Simulation summary

compound	system	functional	remark	result
aqueous cleavage of the Si-O bond of SiF3-OAl(OH)3⁻ (a cluster model of a silicate of Al) by water	associative mechanism, in pure water, 3 extra water molecules treated explicitly	ωB97M-V/SMD//B3LYP-D4	this method missed its lab check; includes the metal's uptake of water; the metal may hold too few waters; forms with a further bridge, which can be much lower, were left out	relative electronic energy of intermediate 3 (adduct, separated reactants as zero) -55.0 kJ/mol; electronic energy of the fourth transition state relative to the separated reactants (Si-O forms) -30.3 kJ/mol; ΔE(INT4, adduct) vs. separated reactants -46.8 kJ/mol; fifth transition-state electronic energy relative to separated reactants (H-transfer step) -34.3 kJ/mol; fifth-intermediate (adduct) electronic energy referenced to the reactants at infinite separation -35.5 kJ/mol; sixth-TS electronic energy referenced to the separated reactants, Si-O breaks -21.6 kJ/mol
the aqueous cleavage of the Ta-O bond of TaO(OH)2-OTaO(OH)2 (a cluster model of Ta2O5) by acetic acid	3 further explicit waters, etchant at 1 mol/L, a path on which the metal first binds the new group	ωB97M-V/SMD//B3LYP-D4	this method missed its lab check; includes the metal's uptake of water; the metal may hold too few waters; forms with a further bridge, which can be much lower, were left out	ΔE(INT3) from separated reactants, intact bond and new non-H2O group on the metal -129.1 kJ/mol; electronic energy ΔE of transition state 4 (Ta–O bond rupture) referenced to the free reactants -120.0 kJ/mol; product complex (PC) electronic energy relative to infinitely separated reactants -136.6 kJ/mol
the aqueous cleavage of the Si-N bond of Si(NH2)(OH)2-N(SiH3)2 (a cluster model of silicon nitride) by two HF	3 further explicit waters, etchant at 1 mol/L, its parts already together, associative path	ωB97M-V/SMD//B3LYP-D4	this method missed its lab check	relative electronic energy of intermediate 3 (adduct, separated reactants as zero) -129.5 kJ/mol; ΔE_elec(TS4), 3 H transfers, referenced to separated reactants -89.4 kJ/mol; ΔE(INT4, adduct) vs. separated reactants -147.7 kJ/mol; relative electronic energy of the Si–N bond-breaking transition state TS5 (separated reactants as zero) -120.7 kJ/mol; product complex (PC) electronic energy relative to infinitely separated reactants -172.7 kJ/mol
aqueous hydrolysis of the Si–O bond in the Al silicate model cluster SiF3-OAl(OH)2(H2O) with the assistance of H3PO4	extra explicit waters: 3, etchant: 1 M, mechanism: associative	ωB97M-V/SMD//B3LYP-D4	this method missed its lab check; includes the metal's uptake of water; the metal may hold too few waters; forms with a further bridge, which can be much lower, were left out	relative electronic energy of intermediate 3 (adduct, separated reactants as zero) -124.0 kJ/mol; electronic energy ΔE of transition state 4 (Si–O bond rupture) referenced to the free reactants -88.6 kJ/mol; product complex (PC) electronic energy relative to infinitely separated reactants -119.0 kJ/mol
the aqueous cleavage of the Si-N bond of Si(NH2)2(OH)-N(SiH3)2 (a cluster model of silicon nitride) by H2PO4⁻	3 further explicit waters, etchant at 1 mol/L, associative path	ωB97M-V/SMD//B3LYP-D4	this method missed its lab check	relative electronic energy of intermediate 3 (adduct, separated reactants as zero) -65.8 kJ/mol; electronic energy ΔE of transition state 4 (Si–N bond rupture) referenced to the free reactants -53.7 kJ/mol; product complex (PC) electronic energy relative to infinitely separated reactants -73.0 kJ/mol
aqueous cleavage of the Si-O bond of SiF-O at a corner of the prism Si6O9, on the edge between its two triangles, whose other corners bear H (a cluster model of SiO2) by water	associative mechanism, in pure water, 3 extra water molecules treated explicitly	ωB97M-V/SMD//B3LYP-D4	this method missed its lab check	relative electronic energy of intermediate 3 (adduct, separated reactants as zero) 11.7 kJ/mol; electronic energy ΔE of transition state 4 (Si–O bond rupture) referenced to the free reactants 9.6 kJ/mol; product complex (PC) electronic energy relative to infinitely separated reactants -33.8 kJ/mol